Calculated properties

Sc$_3$ZnN(10$\bar{1}$0) slab in R$\bar{3}$c, 7.1 Å slab by r²SCAN -> E$_{surf}$ 1.86 J/m2